Compound  Symmetry  Case  Functional  Result
TaNbMn4  F-43m, no. 216  -  DFT (r2SCAN)  electronic DOS in a window of about ±0.4 eV centered on the Fermi energy 0.870 states/eV per atom; spin polarization near the Fermi level 34.63 %; highest spin moment of any atom 1.643 Bohr magnetons
TiMoSe4  P-6m2, no. 187  -  optB88-vdW  electronic DOS in a window of about ±0.4 eV centered on the Fermi energy 0.316 states/eV per atom
Ag2MgZn3  Cmcm  -  DFT (r2SCAN)  electronic DOS in a window of about ±0.4 eV centered on the Fermi energy 0.221 states/eV per atom; maximum zone-centre vibrational frequency of the computational cell 370.5 cm-1
germanium  Ia-3, no. 206  neutral V_Ge defect, 32-atom host supercell  DFT (LDA)  electronic DOS in a window of about ±0.4 eV centered on the Fermi energy 0.243 states/eV per atom
HfTi3Si8  C2  Ga substituting for Si (next to 2 Si and 4 Ti), 1 in 24  DFT-PBEsol  electronic DOS in a window of about ±0.4 eV centered on the Fermi energy 0.266 states/eV per atom
rock-salt zirconium nitride  -  neutral N_i defect, 32-atom host supercell  rev-vdW-DF2  electronic DOS in a window of about ±0.4 eV centered on the Fermi energy 0.304 states/eV per atom
Si4GeC3  P-43m  N substituting for Ge, 25% N  TPSS  electronic DOS in a window of about ±0.4 eV centered on the Fermi energy 0.049 states/eV per atom
NiAs-type vanadium phosphide  -  -  optB88-vdW  electronic DOS in a window of about ±0.4 eV centered on the Fermi energy 0.724 states/eV per atom